Simulation summary

rev-vdW-DF2 gives CH3NC(CH3)NCH2(ads) → CH3NC(CH2)NCH2(ads) + H(ads) on Al/Cu-terminated η2-CuAl(001) in the b < c < a axis setting (remark: not checked against measurements) a ΔrE for separately adsorbed species of 0.75 eV.

optB88-vdW//rev-vdW-DF2 gives CHCHC(C)CHCH* decomposition to CHCHCCHCH* + C* on Si-terminated HfSi (210) (axes ordered b < c < a) (remark: not checked against measurements; the surface itself rearranges) a ΔrE for separately adsorbed species of 0.07 eV.

rev-vdW-DF2 gives the reaction Ta(Cp)* + H* → Ta* + CpH* on N-terminated ε-TaN(10-11) (remark: this method puts whole depositions too far uphill) a ΔrE for separately adsorbed species of 1.95 eV.

optB88-vdW//rev-vdW-DF2 gives dissociation of adsorbed Si2H6 into 2 adsorbed SiH3 on Mo(321) at a F precoverage of 10.8 nm⁻² (lateral cell area: 1.11 nm²) (remark: not checked against measurements; an adsorbate has partly split; an adsorbed state may be short-lived; it may split as it lands; the layer rearranges into a higher form than its reference, and a lower one may exist) a ΔrE for separately adsorbed species of -0.43 eV.

RPBE//rev-vdW-DF2 gives the reaction Rh(acac)(cod)* + O* → Rh(CH3C(O)CHC(CH2)O)(cod)* + OH* on Rh(100) (acac: acetylacetonate, cod: 1,5-cyclooctadiene) (remark: this method puts whole depositions too far uphill; a bond is so stretched that an adsorbate may be little more than its pieces) a ΔrE for separately adsorbed species of -0.50 eV.

r2SCAN+rVV10 predicts that the reaction I* + H* → HI(g) (recombinative desorption) at the two atoms of one dimer (Ge-I and Sn-H) on otherwise adsorbate-free Ge(001)-(2×1) (lateral cell area of 2.56 nm²) (remark: not checked against measurements) has a reaction energy to the separated products of 1.90 eV, a ΔE_rxn (adsorbed products, before desorption) of 1.38 eV and a desorption energy of the volatile product of 0.52 eV.

r2SCAN+rVV10//rev-vdW-DF2 gives AlHI(ads) → AlI(ads) + H(ads) on Al-terminated D023-ZrAl3(110) (remark: this method puts whole depositions too far uphill) a ΔrE for separately adsorbed species of 0.03 eV.

rev-vdW-DF2 on r2SCAN+rVV10 geometries gives the reaction Se-Se + H2 → Se-H + H-Se of one molecule with one Se-Se bond in amorphous GeSe2 (at one 2.31 Å bond picked for a low transition state and for a low product, with the attacked Se bonded to 1 Se and 1 Ge, and the leaving Se to 1 Se and 1 Ge at an angle of 100° to the bond) (remark: the same calculation in r2SCAN+rVV10 missed its lab check on reaction energies; a learned potential made the glass) a ΔEr with respect to the isolated gas molecule and the empty glass host (exothermic if < 0) of -0.10 eV.

RPBE//rev-vdW-DF2 gives the surface reaction SiH2Cl2* → SiHCl2* + H* over IrSi(011), Si-terminated, axes b < a < c, with a preadsorbed Si density of 7.6 per nm² (lateral cell area: 1.57 nm²) (remark: not checked against measurements; a pose with a barely broken bond is lower; an adsorbed state may be short-lived) a ΔrE for separately adsorbed species of -0.90 eV.

r2SCAN+rVV10//rev-vdW-DF2 predicts that the reaction SiOC(CF3)(CHC(CF3)(O))* → hfac* + Si* on Ir(100) (hfac: hexafluoroacetylacetonate) (remark: not checked against measurements) has a ΔrE for separately adsorbed species of -0.63 eV.

r2SCAN+rVV10//rev-vdW-DF2 gives the elementary step CH3CCH* → CH3CC* + H* at the Si/Ti-terminated (0001) surface of Ti5Si3 (remark: not checked against measurements; run without spin, with rev-vdW-DF2's change with spin added; the program warned about an electronic state) a ΔrE for separately adsorbed species of -0.55 eV.

RPBE//rev-vdW-DF2 gives Hf(NH3)I2* → HfI2* + NH3* on Hf/N-terminated HfN(100) (remark: this method puts whole depositions too far uphill) a ΔrE for separately adsorbed species of -0.03 eV.

r2SCAN+rVV10//rev-vdW-DF2 gives the elementary step Si3H8* ⟶ SiH3SiH2* + SiH3* on CoSi2(111) (Si termination) precovered with 3.6 CO/nm² (lateral cell area: 1.12 nm²) (remark: not checked against measurements; an adsorbed state may be short-lived) a ΔrE for separately adsorbed species of -1.21 eV.

HSE06-D3(BJ)//r2SCAN+rVV10 with a ωB97M-V cluster correction gives the reaction O-Zr(C5H5)(NMe2)2* + H2 → O-ZrH(C5H5)(NMe2)* + HNMe2 (co-reactant's ligand exchange; following O-H* + ZrCp(NMe2)3 → O-Zr(C5H5)(NMe2)2* + HNMe2; the grafted Zr is bonded to one O of the surface) on (101) face of α-cristobalite (SiO2) bearing 4.9 single silanols (≡Si–OH) per square nanometre (lateral cell size 1.63 nm²) (remark: not checked against measurements; other bonds change too) an overall reaction energy ΔE (isolated reactants → isolated products) of -0.58 eV and a reaction energy from isolated reactants to adsorbed products (before desorption) of -0.21 eV.

rev-vdW-DF2 gives AlI4* → AlI3* + I* on the Al-terminated Al3Ti(110) surface (remark: this method puts whole depositions too far uphill; a pose with a barely broken bond is lower) a ΔrE for separately adsorbed species of -1.08 eV.

r2SCAN+rVV10//rev-vdW-DF2 gives the reaction AlCpCl* → Al(Cp)* + Cl* on Al-terminated Ni2Al3(10-11) (remark: this method puts whole depositions too far uphill) a ΔrE for separately adsorbed species of -0.19 eV.

r2SCAN+rVV10 gives the reaction Si-N + HBr → Si-Br + H-N of one molecule with one Si-N bond in Si52N56H16 model of Si-rich a-SiN:H with 13% hydrogen content (one representative 1.75 Å bond, attacked Si coordinated by 1 H and 3 N, leaving N by 3 Si at 108° and 133° to that bond) (remark: this method missed its lab check on reaction energies; the glass is a bond-switching model) a ΔEr with respect to the isolated gas molecule and the empty glass host (exothermic if < 0) of 0.43 eV.

rev-vdW-DF2//r2SCAN+rVV10 predicts that the reaction C2H4(g) → C2H4* (addition to dangling bonds; one C atom bonds to each site) at two top atoms that face each other across a trough (bare Si and bare C) on 4H-SiC(11-20) with all other sites capped by H (lateral cell area of 1.07 nm²) (remark: not checked against measurements) has an energy of reaction, from isolated reactants to product of -3.45 eV.

rev-vdW-DF2 predicts that surface AlH(CH3)2 splitting into AlH(CH3) and CH3, all adsorbed, on Al/Ni-terminated NiAl(110) precovered with 3.2 CH2CHCH2 per nm² (lateral cell area: 0.94 nm²) (remark: this method puts whole depositions too far uphill) has a ΔrE for separately adsorbed species of 0.13 eV.

r2SCAN+rVV10 gives the etch step *Ni + *OH + HF(g) → *Ni-F + H2O(g) (HF turning OH into H2O; once the site has reacted with 1 HF) on bare NiO(100) (1.38 nm² cell) (remark: not checked against measurements; no Hubbard U; other bonds change too) an energy of the separated products relative to the separated reactants, at the most favourable site found of 0.17 eV.

r2SCAN+rVV10//rev-vdW-DF2 predicts that the Si3H8* → SiH3SiHSiH3* + H* step on Si-terminated NbSi2(10-12) at a CH3O precoverage of 7.8 nm⁻² (lateral cell area: 1.53 nm²) (remark: not checked against measurements; the surface itself rearranges; an adsorbed state may be short-lived; it may split as it lands; the layer rearranges into a higher form than its reference, and a lower one may exist) has a ΔrE for separately adsorbed species of 0.67 eV.

RPBE//rev-vdW-DF2 gives SiBrCl* → SiCl* + Br* on Si-terminated ZrSi2(021) (c < a < b) (remark: not checked against measurements) a ΔrE for separately adsorbed species of -0.87 eV.

PBE0-D3(BJ) on r2SCAN+rVV10 geometries gives the reaction B-C + CH3OH → B-OCH3 + H-C of one molecule with one B-C bond in amorphous Si28B24N54C8H10 cell representing SiBCN with 8 at.% H (cleavage of one 1.64 Å bond selected for a low-lying TS, attacked B coordinated to 1 N and 2 C, departing C to 2 B and 2 Si at 91°, 117° and 121° relative to the cleaved bond) (remark: the same calculation in r2SCAN+rVV10 missed its lab check on reaction energies; the glass is a bond-switching model; this glass's gap and easiest reactions may be those of defects; the molecule splits at another bond first) a ΔEr with respect to the isolated gas molecule and the empty glass host (exothermic if < 0) of -2.06 eV.

r2SCAN+rVV10 gives the reaction In-O + HBr → In-Br + H-O of one molecule with one In-O bond in a-In2O3 (one 2.24 Å bond, chosen for its low-lying saddle point, between the attacked In (bonded to 5 O) and the leaving O (bonded to 4 In, at 97°, 101° and 135° to the bond)) (remark: this method missed its lab check on reaction energies; a learned potential made the glass; other bonds change too; the search is unsure in glasses with a metal; the molecule falls apart with no barrier) a ΔEr with respect to the isolated gas molecule and the empty glass host (exothermic if < 0) of 0.65 eV.